Computed values

When the (100) surface of CuAl2 (space group I4/mcm) (outer planes as cut: Al2/Cu2/Al2/Al2 at depths of 0.0/1.0/1.9/3.0 Å, axes: 6.0 × 6.0 × 4.9 Å) is calculated with rev-vdW-DF2 (remark: not checked against measurements), the electron work function is 4.55 eV. When the MoSi2(110) surface step HCO(a) → CO(a) + H(a) (tetragonal phase, Mo/Si-terminated) is calculated with harmonic transition-state theory on rev-vdW-DF2 (remark: this method missed its lab check on barriers), the log10 of the forward rate constant in s⁻¹ at 200 °C is 3.6, the log10 of the forward rate constant in s⁻¹ at 300 °C is 5.5, the log10 of the forward rate constant in s⁻¹ at 400 °C is 6.8 and the log10 of the reverse rate constant in s⁻¹ at 300 °C, per site at unit coverages is 0.8. We ran PBEsol on r2SCAN+rVV10 geometries on a vacancy on the O sublattice at the 180° ferroelectric domain wall on (010) in polar orthorhombic (Pca2₁) HfO2 (locally Pbca boundary, tetragonal motif reversed, polar layers not offset, defect with charge +2 at (0.25, 0.25, 0.25) in the paraelectric parent cell, O site in 4-fold coordination, 53 Å² of boundary per defect, boundary motion via O ions crossing the metal-atom plane) (remark: not checked against measurements) and found that its clean-wall barrier for an equal wall area is 0.806 eV. We ran PBEsol on HSE06 geometries on Si on Zr's site in monoclinic ZrO2 (space group P21/c) (charge +1, spin 1/2, about C1 symmetry, nucleus: O with 3 Zr at 2.07 to 2.18 Å and 1 O at 2.38 Å, 2.38 Å from the atom with the most spin) and found that its a_iso(¹⁷O) is -24.6 MHz, its axial component of the ¹⁷O hyperfine tensor, (A∥ − A_iso)/2 is -34.4 MHz, its ¹⁷O NQCC is -3.22 MHz and its Voronoi atomic spin population ρ is 0.222 electrons.